Simulation summary

| crystal | space group | case | method | remark | result |
|---|---|---|---|---|---|
| As_2O≡Ga• centre near the interface of Al₂O₃ on Ga-terminated GaAs(001) | - | 0.8 Å into the GaAs from interface 1, the upper cation-terminated (001) face of GaAs against Al2O3, total charge 0, reaction: Ga• + H2O → Ga-OH + H | LC-ωPBE + transition-state theory with a kT/h prefactor | one path at one site in one model; the released atom ends up bonded, not free; an end point may not be fully relaxed; more than one step, with one saddle converged; not checked against measurements | log10 of the zero-point-corrected forward rate per second (at 125 °C) 2.3; log10 of the zero-point-corrected forward rate per second (at 400 °C) 6.9 |
| gas-phase reaction BiBr3 → BiBr2 + Br | - | - | PBE0-D3(BJ) | - | Bi-Br distance to the leaving ligand in the reactant 2.577 Å; total Wiberg-Mayer bond order to the leaving ligand 0.90; relaxed force constant of the bond that breaks 168 N/m; Bader charge on the leaving ligand in the reactant -0.45 e; electronic dissociation energy to unrelaxed fragments 283 kJ/mol |
| 3C polytype of SiC (F-43m) with tin substituting for 3.12% of the carbon at a dopant density of 1.5×10²¹ cm⁻³ | - | periodic dopants in the neutral charge state, lattice vectors of the r2SCAN-relaxed undoped host, spin-orbit effects omitted | LAK on r²SCAN geometries | not checked against measurements | shift on doping of the lowest level into which the conduction band edge splits -0.402 eV; spectral weight of the lowest level into which the conduction band edge splits 31 %; shift on doping of the second-lowest level into which the conduction band edge splits 0.105 eV; spectral weight of the second-lowest level into which the conduction band edge splits 65 % |
| an antiparallel bilayer of PtS2 sliding from AbC AcB to AbC BaC stacking | - | under a vertical pressure of 2 GPa, sites lettered from the bottom, anions in capitals | HSE06-D3(BJ) on r²SCAN+rVV10 geometries | not checked against measurements | change in the electrostatic potential step (vacuum above minus below) -268.8 mV; switchable 2D polarization (half the magnitude of the change in the vertical dipole per area) 1.190 pC/m |
| aniline adsorbed on amorphous InGaZnO4 with 6.9 OH per nm² | - | non-dissociative adsorption, θ = 0.86 nm⁻² | ωB97M-V//r²SCAN+rVV10 | not checked against measurements; one small patch, and a learned potential made the glass; the surface is metastable, as it has a lower form | adsorption energy (negative if bound) -1.29 eV |
| Cu₂O(100) surface bearing 5.6 bridging OH groups per nm², representing the native oxide of copper | - | reaction CoCp2 → Co(C5H5)* + C5H5* (CoCp2 = bis(cyclopentadienyl)cobalt), 1.43 nm² supercell | rev-vdW-DF2//r²SCAN+rVV10 | r2SCAN+rVV10 missed its lab check on barriers; a higher saddle may lie on the way; a lower path may exist; a spin crossing wasn't calculated; its electronic state is in doubt | activation barrier (from the adsorbed state) 2.36 eV; transition-state energy (relative to the separated reactants) 1.75 eV |
| non-crystalline HfO₂ with 6.7 surface OH groups per square nanometer | - | reaction O-H* + HfCp(NMe2)3 → O-Hf(C5H5)(NMe2)2* + HNMe2 (HfCp(NMe2)3 = (cyclopentadienyl)tris(dimethylamido)hafnium) at a full inhibitor layer of acetylacetone (enol) (bound by Hacac + OH* → C5H7O2* + H2O; 3.3 per nm²), surface cell area 1.19 nm², p = 10 Pa | transition-state theory on optB88-vdW//r²SCAN+rVV10 | not checked against measurements; a higher saddle may lie on the way; a surface atom is drawn up, over an unknown barrier; an unconfirmed saddle; one patch of a glass that a learned potential made; with estimated vibrations | log10 of the net rate per site in s⁻¹, ignoring competing reactions (150 °C) -21.3; log10 of the net rate per site in s⁻¹, ignoring competing reactions (250 °C) -18.6; log10 of the net rate per site in s⁻¹, ignoring competing reactions (350 °C) -16.7 |
| reaction Sc(acac)3(g) + 3 [Al(CH3)2Cl]2(g) → Al3Sc(s) + 3 Al(acac)Cl2(g) + 4 CH3CCH(g) + 10 H2(g) | - | acac: acetylacetonate | ωB97M-V with measured sublimation enthalpies and rev-vdW-DF2's formation energy of the solid | this method missed its lab check | reaction enthalpy at 298 K 13.24 eV |
| a Si dangling bond (backed by three O) near the interface of SiO2 on the polar faces of 4H-SiC | - | 4.6 Å into the amorphous SiO2 from interface 1, the Si face, (0001), of 4H-SiC against SiO2, total charge 0, reaction: Si-H + HCl → Si-Cl + H2 | HISS | one path at one site in one model; an end point may not be fully relaxed; not checked against measurements | forward barrier 1.82 eV |
| MnP-type PdSi | Pnma | - | LAK | not checked against measurements | ballistic conductance per area (across the (001) plane) 0.462 ×10¹⁵ S/m²; ballistic conductance per area (across the (100) plane) 0.619 ×10¹⁵ S/m²; ballistic conductance per area (across the (010) plane) 0.498 ×10¹⁵ S/m²; ballistic conductance per area (across the (110) plane) 0.544 ×10¹⁵ S/m²; ballistic conductance per area (across the (101) plane) 0.587 ×10¹⁵ S/m²; ballistic conductance per area (across the (011) plane) 0.504 ×10¹⁵ S/m² |
| β-SiC | - | substitutional tungsten impurity at the silicon site, charge-state-specific ground-state geometry | hybrid DFT (HSE06) | not checked against measurements | isotropic principal value of the elastic dipole (positive if it expands the crystal) (charge +2, Fermi level at the valence band top) 8.0 eV |
| Y:HfO₂ (polar Pca2_1, 12.5% cation substitution, dopants clustered on adjacent sites, compensating vacancies on 3.12% of O sites) | - | fully relaxed Hf₂₈Y₄O₆₂ supercell, single-domain, x_1 along the long axis and x_3 along P, with P referenced to fluorite | DFT (LDA) | not checked against measurements; functionals disagree widely | piezoelectric constant d33 -0.1 pm/V; piezoelectric constant d33,f of a clamped film (along c) -0.63 pm/V |